Relaxed structures from a DFT study of P on C's site at the perfect screw dislocation in SiC (F-43m)

They can include metastable forms and reference structures, such as a clean host or a free molecule. Learned potentials proposed many of the starting structures, and made any amorphous part.

The defect in the dipole's cell (C287PSi288, charge +1), relaxed in r2SCAN:
576
Lattice="16.3671 -15.1168 1.5399 15.8743 15.1168 -1.5401 0 0 12.3218" pbc="T T T"
Si 23.152 7.872 -0.747
C 10.643 7.186 -0.563
C 21.359 7.276 -0.589
Si 10.645 5.3 -0.516
Si 12.426 7.828 -0.459
Si 19.552 10.426 -0.459
C 14.235 4.708 -0.38
C 19.58 4.763 -0.438
Si 16.009 5.359 -0.376
C 16 7.245 -0.407
Si 17.779 7.893 -0.437
C 12.423 9.715 -0.429
C 17.771 9.781 -0.396
Si 14.198 10.365 -0.361
Si 14.261 2.822 -0.273
C 14.181 12.251 -0.25
Si 15.944 12.911 -0.22
C 10.922 -0.394 0.047
Si 31.348 0.307 0.02
Si 23.091 0.43 -0.045
C 15.884 14.796 -0.026
Si 4.425 0.366 0.068
Si 10.874 -2.282 0.295
C 4.375 2.246 0.298
Si 27.69 2.783 0.326
C 25.905 2.118 0.417
C 9.126 -2.992 0.523
Si 6.148 2.861 0.504
Si 9.093 -4.819 0.601
C 6.144 4.749 0.584
C 23.418 -5.389 0.653
Si 24.063 5.349 0.696
C 24.064 7.233 0.739
C 7.284 -5.363 0.842
Si 7.941 5.325 0.819
C 7.947 7.216 0.776
Si 25.203 -4.755 0.92
C 22.26 4.786 0.923
Si 9.743 7.819 0.935
C 25.209 -2.82 0.993
Si 22.258 2.93 1
Si 20.463 7.909 0.988
C 20.46 9.798 1.036
Si 5.423 -2.138 1.145
C 8.271 -0.464 1.12
C 9.805 2.141 1.075
C 11.553 4.682 1.069
Si 13.332 5.326 1.135
Si 18.683 5.388 1.111
C 13.323 7.213 1.099
C 18.679 7.273 1.085
Si 15.102 7.861 1.134
Si 11.529 10.342 1.098
C 3.651 -2.799 1.202
Si 27 -2.25 1.203
C 20.493 2.257 1.215
Si 11.575 2.793 1.178
C 16.908 4.739 1.173
C 15.092 9.748 1.171
Si 16.868 10.398 1.171
C 15.163 2.195 1.305
Si 16.927 2.853 1.28
C 16.84 12.284 1.285
Si 20.474 0.375 1.449
C 26.86 -0.373 1.464
C 18.747 -0.288 1.531
Si 9.947 0.263 1.461
Si 15.22 0.309 1.508
Si 28.668 0.284 1.549
C 13.471 -0.351 1.555
C 5.319 -0.258 1.577
Si 1.756 0.338 1.55
C 15.411 -12.924 1.749
Si 13.512 -2.236 1.745
Si 17.177 -12.27 1.772
C 17.076 -2.833 1.764
Si 18.831 -2.166 1.777
C 28.605 2.164 1.812
Si 3.476 2.871 1.841
C 17.152 -10.384 1.878
Si 13.575 -9.794 1.916
Si 18.925 -9.746 1.94
Si 15.342 -7.259 1.919
C 15.333 -5.371 1.881
Si 17.104 -4.721 1.88
C 11.752 -2.89 1.85
C 11.792 -10.442 1.982
C 13.565 -7.907 1.955
C 18.914 -7.86 1.967
C 20.683 -5.353 2.02
Si 11.761 -4.774 1.957
P 22.523 -2.747 1.983
Si 8.18 -2.251 2.009
Si 9.984 -7.286 2.122
Si 20.69 -7.246 2.064
C 9.984 -5.408 2.121
Si 6.999 0.441 2.107
C 7.054 2.305 2.098
Si 24.985 2.811 2.1
Si 22.503 -4.926 2.169
C 24.98 4.698 2.163
Si 23.155 7.881 2.334
Si 6.377 -4.696 2.445
C 8.861 4.691 2.432
C 26.112 -5.412 2.477
C 6.386 -2.795 2.54
Si 23.125 0.446 2.494
C 23.178 2.307 2.497
Si 8.861 2.798 2.496
Si 21.362 5.398 2.504
C 10.639 7.203 2.52
C 21.362 7.279 2.495
C 19.581 4.767 2.643
Si 10.647 5.31 2.566
Si 12.424 7.835 2.622
Si 17.778 7.891 2.643
Si 19.55 10.421 2.621
C 27.889 -2.887 2.745
Si 24.541 -2.159 2.653
C 14.231 4.703 2.7
Si 16.007 5.356 2.704
C 15.999 7.243 2.672
C 12.416 9.723 2.653
C 17.77 9.777 2.684
Si 14.194 10.37 2.721
Si 2.732 -2.175 2.808
Si 29.655 -2.233 2.846
C 12.48 2.159 2.781
C 17.828 2.23 2.84
Si 14.253 2.816 2.808
Si 19.591 2.888 2.751
C 14.171 12.258 2.834
Si 15.937 12.913 2.863
C 29.601 -0.348 3.038
C 21.43 -0.222 3.036
Si 12.531 0.278 3.043
Si 17.864 0.347 3.04
C 10.73 -0.378 3.132
C 2.632 -0.293 3.058
C 16.122 -0.32 3.075
Si 26.105 0.303 3.145
Si 31.354 0.31 3.082
Si 4.367 0.357 3.142
C 15.871 14.799 3.06
C 18.078 -12.892 3.29
Si 14.506 -12.299 3.323
C 14.414 -2.866 3.3
Si 16.17 -2.205 3.269
C 14.478 -10.412 3.432
Si 16.254 -9.763 3.428
C 18.011 -5.339 3.448
Si 14.434 -4.751 3.413
C 19.73 -2.8 3.406
Si 10.831 -2.253 3.374
C 4.373 2.248 3.38
Si 27.71 2.809 3.418
C 19.827 -10.362 3.489
C 16.243 -7.874 3.46
Si 12.669 -7.284 3.513
Si 18.019 -7.231 3.491
C 12.664 -5.401 3.482
Si 19.788 -4.7 3.52
C 24.431 -0.421 3.498
C 25.94 2.164 3.521
Si 10.895 -9.804 3.569
Si 21.608 -9.739 3.63
C 10.889 -7.924 3.616
C 21.608 -7.855 3.64
C 9.044 -2.821 3.599
Si 21.44 -2.06 3.639
Si 6.138 2.918 3.596
Si 9.064 -4.743 3.678
C 6.141 4.779 3.673
Si 23.411 -7.288 3.817
C 23.419 -5.402 3.779
Si 24.059 5.344 3.775
C 24.063 7.23 3.816
C 7.279 -5.345 3.923
Si 7.946 5.33 3.905
C 7.951 7.216 3.867
Si 25.235 -4.83 4.001
C 22.264 4.759 4.008
Si 9.744 7.82 4.036
C 25.299 -2.994 4.119
Si 22.268 2.877 4.089
C 11.547 4.672 4.149
Si 20.458 7.908 4.069
C 20.453 9.792 4.118
Si 5.424 -2.159 4.223
C 9.786 2.114 4.177
Si 13.329 5.322 4.215
Si 18.68 5.388 4.192
C 13.322 7.211 4.177
C 18.676 7.272 4.166
Si 15.101 7.861 4.213
C 15.093 9.748 4.25
Si 11.526 10.337 4.194
C 3.651 -2.81 4.281
Si 27.044 -2.273 4.321
C 20.488 2.271 4.299
Si 11.565 2.778 4.265
C 16.906 4.739 4.253
Si 16.869 10.4 4.25
C 15.161 2.195 4.381
Si 16.925 2.855 4.358
C 16.844 12.288 4.363
Si 20.524 0.406 4.534
C 13.468 -0.354 4.602
C 27.06 -0.384 4.556
C 5.26 -0.292 4.634
C 18.772 -0.278 4.611
Si 1.754 0.34 4.642
Si 15.214 0.308 4.569
Si 28.755 0.286 4.636
Si 6.98 0.414 4.622
Si 9.899 0.238 4.718
C 15.414 -12.921 4.827
Si 13.507 -2.239 4.813
Si 17.18 -12.268 4.851
C 11.746 -2.896 4.907
C 17.065 -2.83 4.854
Si 18.815 -2.165 4.878
C 28.628 2.168 4.893
Si 3.476 2.874 4.925
C 17.156 -10.38 4.958
Si 13.581 -9.785 5
Si 18.931 -9.739 5.021
C 13.569 -7.9 5.038
C 18.923 -7.85 5.047
Si 15.345 -7.255 5.002
C 15.333 -5.368 4.965
Si 11.759 -4.778 5.025
Si 17.104 -4.719 4.964
C 11.803 -10.426 5.067
Si 20.705 -7.222 5.145
C 20.7 -5.33 5.096
C 22.493 -2.826 5.146
Si 9.982 -7.288 5.184
C 9.981 -5.409 5.17
Si 22.486 -4.722 5.232
C 24.402 -0.462 5.16
C 7.044 2.237 5.156
Si 24.965 2.807 5.184
C 24.971 4.696 5.245
Si 8.173 -2.303 5.266
Si 23.152 7.872 5.414
Si 6.367 -4.709 5.533
Si 24.309 -2.291 5.511
C 8.853 4.683 5.512
C 26.109 -5.413 5.591
C 6.367 -2.822 5.642
C 8.263 -0.473 5.607
C 23.165 2.244 5.596
Si 8.841 2.789 5.575
Si 10.645 5.3 5.647
Si 21.357 5.401 5.575
C 10.645 7.185 5.6
C 21.359 7.277 5.571
C 19.577 4.769 5.725
Si 12.427 7.827 5.703
Si 17.779 7.895 5.723
C 12.423 9.713 5.734
Si 19.552 10.426 5.702
Si 19.585 2.891 5.831
C 14.235 4.708 5.78
Si 16.009 5.36 5.785
C 16.001 7.246 5.753
C 17.771 9.782 5.765
Si 14.198 10.365 5.801
C 27.891 -2.895 5.861
Si 2.737 -2.169 5.888
Si 29.652 -2.237 5.946
C 12.498 2.163 5.862
C 17.822 2.232 5.919
Si 14.26 2.823 5.887
C 14.181 12.251 5.915
Si 15.943 12.911 5.943
Si 26.036 0.251 6.047
C 2.663 -0.285 6.142
C 21.379 -0.29 6.11
Si 12.613 0.278 6.121
Si 17.856 0.348 6.11
Si 23.102 0.426 6.13
C 15.884 14.796 6.137
C 10.921 -0.395 6.207
C 29.601 -0.351 6.154
C 16.104 -0.317 6.152
Si 31.35 0.309 6.183
Si 4.425 0.368 6.23
C 18.076 -12.89 6.372
Si 14.517 -12.292 6.406
C 14.399 -2.861 6.382
Si 16.157 -2.203 6.351
C 14.485 -10.407 6.513
Si 16.259 -9.76 6.508
C 16.247 -7.873 6.541
C 18.013 -5.34 6.528
Si 14.428 -4.748 6.494
C 19.764 -2.808 6.47
Si 10.872 -2.283 6.455
C 4.375 2.248 6.459
Si 27.693 2.786 6.488
C 19.829 -10.356 6.57
Si 12.664 -7.28 6.594
Si 18.023 -7.229 6.57
C 12.655 -5.395 6.564
Si 19.789 -4.698 6.592
Si 21.54 -2.158 6.555
C 25.91 2.121 6.579
Si 10.889 -9.801 6.65
Si 21.608 -9.724 6.72
C 10.88 -7.912 6.697
C 21.61 -7.839 6.723
C 9.125 -2.992 6.683
Si 6.149 2.865 6.665
C 6.145 4.753 6.745
C 23.405 -5.35 6.833
Si 9.093 -4.819 6.762
Si 23.405 -7.247 6.885
Si 24.062 5.349 6.857
C 7.946 7.224 6.935
C 24.064 7.233 6.901
C 7.283 -5.363 7.003
Si 7.94 5.332 6.979
Si 25.191 -4.748 7.082
C 22.258 4.786 7.082
Si 9.741 7.824 7.094
Si 20.462 7.91 7.149
C 25.172 -2.821 7.166
C 9.806 2.139 7.235
Si 22.255 2.93 7.157
C 11.554 4.681 7.23
C 18.678 7.276 7.247
C 20.46 9.799 7.197
Si 5.423 -2.137 7.305
C 8.27 -0.464 7.281
Si 11.575 2.793 7.339
C 16.906 4.741 7.334
Si 13.332 5.325 7.296
Si 18.681 5.392 7.272
C 13.325 7.212 7.259
Si 15.102 7.861 7.294
C 15.093 9.747 7.332
Si 11.523 10.341 7.259
Si 16.868 10.398 7.332
C 3.652 -2.799 7.363
Si 26.965 -2.25 7.387
C 20.488 2.255 7.369
Si 16.923 2.856 7.44
C 16.843 12.284 7.446
C 15.16 2.196 7.465
C 26.858 -0.374 7.628
Si 9.947 0.262 7.621
Si 20.475 0.368 7.599
C 13.467 -0.351 7.715
C 5.319 -0.257 7.738
C 18.742 -0.289 7.687
Si 1.756 0.339 7.712
Si 15.214 0.311 7.667
Si 28.663 0.282 7.712
C 15.415 -12.921 7.911
Si 17.18 -12.266 7.934
C 17.071 -2.832 7.923
Si 13.507 -2.236 7.905
Si 18.831 -2.171 7.935
C 17.156 -10.379 8.04
C 15.332 -5.371 8.042
Si 17.103 -4.72 8.04
C 11.748 -2.89 8.011
C 28.604 2.163 7.973
Si 3.477 2.873 8.002
C 11.794 -10.44 8.143
Si 13.577 -9.793 8.078
Si 18.931 -9.735 8.102
C 13.566 -7.906 8.116
C 18.926 -7.846 8.128
Si 15.344 -7.258 8.08
Si 11.76 -4.774 8.118
Si 20.708 -7.211 8.225
C 20.705 -5.318 8.176
C 22.506 -2.795 8.197
Si 8.18 -2.251 8.17
Si 9.983 -7.286 8.283
C 9.983 -5.408 8.282
Si 22.497 -4.7 8.306
Si 6.999 0.441 8.267
C 7.055 2.306 8.257
Si 24.981 2.808 8.26
C 24.979 4.696 8.324
Si 23.155 7.881 8.495
C 26.109 -5.411 8.636
Si 6.377 -4.695 8.606
Si 23.115 0.45 8.642
C 8.862 4.689 8.589
C 6.386 -2.794 8.7
Si 24.303 -2.248 8.749
C 23.172 2.311 8.654
Si 8.861 2.798 8.655
Si 10.647 5.311 8.725
Si 21.36 5.398 8.663
C 10.641 7.203 8.678
C 21.362 7.279 8.655
C 19.579 4.768 8.802
C 15.999 7.243 8.834
Si 12.425 7.834 8.781
Si 17.778 7.892 8.804
C 12.417 9.721 8.811
C 17.77 9.777 8.846
Si 19.55 10.42 8.783
C 27.88 -2.89 8.907
C 12.48 2.159 8.942
Si 19.587 2.889 8.903
C 14.231 4.703 8.862
Si 16.007 5.357 8.866
Si 14.195 10.368 8.88
Si 2.733 -2.176 8.969
Si 29.647 -2.236 9.009
C 17.824 2.231 8.997
Si 14.252 2.816 8.97
C 14.174 12.256 8.99
Si 15.938 12.912 9.022
C 29.596 -0.351 9.201
C 2.633 -0.293 9.219
C 16.116 -0.319 9.232
C 21.428 -0.251 9.159
Si 12.53 0.278 9.205
Si 17.856 0.347 9.19
Si 31.351 0.308 9.244
C 15.87 14.797 9.22
C 10.729 -0.378 9.293
Si 26.07 0.268 9.296
Si 4.367 0.357 9.302
Si 16.161 -2.205 9.422
C 18.078 -12.891 9.452
Si 14.505 -12.3 9.485
C 14.408 -2.867 9.459
C 19.757 -2.797 9.537
Si 10.83 -2.254 9.536
C 4.373 2.248 9.54
C 14.478 -10.412 9.593
C 19.829 -10.358 9.649
Si 16.255 -9.763 9.588
C 16.244 -7.874 9.621
Si 18.022 -7.229 9.65
C 12.662 -5.402 9.643
C 18.012 -5.338 9.607
Si 14.432 -4.752 9.573
Si 21.527 -2.131 9.561
C 24.387 -0.461 9.63
Si 27.698 2.797 9.577
Si 10.894 -9.806 9.73
Si 12.668 -7.285 9.673
Si 19.788 -4.693 9.665
C 25.925 2.144 9.68
Si 21.609 -9.732 9.789
C 10.888 -7.926 9.777
C 21.609 -7.848 9.798
Si 9.063 -4.744 9.84
C 9.044 -2.821 9.76
Si 6.137 2.917 9.755
C 6.14 4.778 9.831
C 23.407 -5.367 9.91
Si 24.058 5.343 9.935
Si 23.402 -7.256 9.957
C 7.953 7.214 10.008
C 24.062 7.23 9.977
C 7.279 -5.345 10.084
Si 7.946 5.33 10.057
Si 25.219 -4.822 10.155
C 25.25 -2.993 10.236
Si 22.265 2.877 10.244
C 22.262 4.759 10.169
Si 9.743 7.822 10.19
Si 20.458 7.907 10.23
C 9.786 2.114 10.337
C 11.547 4.673 10.31
C 13.322 7.211 10.338
C 18.677 7.27 10.327
C 20.453 9.791 10.279
Si 11.527 10.336 10.348
C 3.652 -2.81 10.442
Si 5.425 -2.159 10.384
C 20.486 2.266 10.442
Si 11.565 2.779 10.427
C 16.907 4.738 10.415
Si 13.329 5.322 10.376
Si 18.681 5.386 10.352
Si 15.101 7.86 10.374
C 15.093 9.748 10.41
Si 16.87 10.4 10.411
Si 27.006 -2.281 10.46
C 15.162 2.195 10.543
Si 16.926 2.854 10.519
C 16.844 12.287 10.523
Si 20.514 0.401 10.646
C 27.042 -0.393 10.711
Si 15.214 0.308 10.73
C 13.468 -0.354 10.764
C 5.261 -0.292 10.795
C 18.763 -0.28 10.756
Si 1.753 0.338 10.802
Si 28.741 0.279 10.794
Si 6.98 0.414 10.783
Si 9.9 0.238 10.88
C 15.412 -12.923 10.988
Si 17.179 -12.269 11.012
C 17.06 -2.832 10.998
Si 13.507 -2.24 10.974
Si 18.805 -2.164 10.99
C 17.154 -10.382 11.119
C 15.332 -5.37 11.124
Si 17.102 -4.721 11.119
C 11.746 -2.897 11.069
C 28.62 2.162 11.053
Si 3.475 2.87 11.085
C 11.798 -10.434 11.228
Si 13.577 -9.79 11.16
Si 18.93 -9.74 11.181
C 13.567 -7.904 11.198
C 18.922 -7.852 11.207
Si 15.343 -7.258 11.161
Si 11.759 -4.779 11.186
C 22.477 -2.819 11.209
Si 9.981 -7.289 11.344
Si 20.704 -7.225 11.302
C 9.98 -5.41 11.331
C 20.696 -5.332 11.252
C 24.378 -0.466 11.307
C 7.044 2.236 11.316
Si 24.961 2.803 11.341
Si 22.478 -4.719 11.367
Si 8.173 -2.303 11.427
C 24.969 4.694 11.406
Si 24.296 -2.29 11.641
C 26.109 -5.411 11.745
Si 6.367 -4.709 11.695
Si 8.841 2.79 11.735
C 8.852 4.684 11.67
Si 21.359 5.399 11.736
C 6.367 -2.822 11.803
C 8.264 -0.473 11.768
C 23.16 2.247 11.757
C 27.893 -2.897 11.998
Si 2.737 -2.17 12.048
C 12.498 2.163 12.023
Si 19.59 2.883 11.987
Si 29.653 -2.238 12.095
C 17.826 2.229 12.08
C 21.346 -0.236 12.231
Si 26.026 0.247 12.199
C 29.597 -0.354 12.31
C 2.663 -0.287 12.303
C 16.108 -0.319 12.312
Si 12.614 0.278 12.283
Si 17.86 0.345 12.265
C 18.075 -12.892 12.533
C 14.404 -2.862 12.542
Si 16.163 -2.204 12.507
Si 21.4 -2.068 12.451
Si 14.511 -12.296 12.565
C 19.714 -2.809 12.594
C 14.481 -10.411 12.674
C 19.827 -10.361 12.731
Si 16.255 -9.764 12.668
C 16.243 -7.876 12.701
Si 18.019 -7.234 12.729
C 12.655 -5.395 12.724
C 18.01 -5.343 12.689
Si 14.429 -4.749 12.654
Si 19.784 -4.707 12.739
Si 10.887 -9.803 12.81
Si 12.664 -7.282 12.754
Si 21.607 -9.733 12.879
C 10.88 -7.914 12.858
C 21.608 -7.848 12.883
Si 23.414 -7.279 13.028
